Simulation summary

- monoclinic zirconia (P2_1/c, no. 14), B_O, on the 4e site with 3 Zr + 1 O neighbours at a mean 2.21 Å: DFT-r2SCAN boron Bader net charge at a total defect charge of +5 2.40 e, boron Bader net charge at a total defect charge of +3 1.32 e, boron Bader net charge at a total defect charge of +1 0.32 e, boron Bader net charge at a total defect charge of 0 -0.35 e, boron Bader net charge at a total defect charge of -1 -0.65 e, boron Bader net charge at a total defect charge of -3 -1.71 e